Simulation summary

| formula | space group | method | remark | result |
|---|---|---|---|---|
| K2S (potassium sulfide) | Fm-3m, No. 225 | GLLB-SC | - | calculated lowest direct bandgap 6.286 eV |
| Ag | Fm-3m | LDA | doubtful | N(E) within ~0.2 eV of EF 0.257 states/eV per atom |